{"formula": "Na6Te5O", "sg": "P31m", "xc": "MACE-MPA-0 (machine-learned potential)", "lowest optical phonon at the zone centre (negative if imaginary) [cm⁻¹]": 38.46}
{"formula": "SnSi5Ge6", "sg": "C2", "xc": "GFN1-xTB (tight binding)", "remark": "without LO-TO splitting", "highest zone-center phonon frequency [cm⁻¹]": 343}